DFT results

Crystal  System  Theory  Remark  Result
an N vacancy near the interface of SiO2 on Si3N4  4.6 Å into the amorphous Si3N4 from interface 1, at a site bonded to 3 Si, Fermi level at the VBM of amorphous Si3N4, against N2 molecules  HSE06  one site in one model; not converged with the cell's size; not checked against measurements  formation energy for a defect charge of +2 0.57 eV; formation energy for a defect charge of +1 0.84 eV; formation energy for a defect charge of -3 14.80 eV
O vacancy capturing one H in amorphous Ga-Zn-O (Ga:Zn = 1:5)  mean over 6 sites with 4 Zn around the site, Fermi level at the conduction band minimum, against ½O2 and ½H2  HSE06  a learned potential made the glass; not checked against measurements  energy of formation for charge state +1 3.13 eV
Co(CH3C(O)CHC(CH2)O)(acac) adsorbed on Si-terminated CoSi2(111)  acac: acetylacetonate  optB88-vdW//rev-vdW-DF2  the same calculation in rev-vdW-DF2 missed its lab check  formation energy referenced to solid Co and gas-phase CH<sub>4</sub>, H<sub>2</sub>O and H<sub>2</sub> 8.89 eV
F_O defect in a-In-Zn-O (In/Zn = 5/1)  mean over 6 sites with 3 In around the defect's anion, Fermi level at the conduction band minimum, against ½F2 and ½O2  HSE06  a learned potential made the glass; not checked against measurements; some sites trap no further electrons  energy of formation for charge state +1 -1.53 eV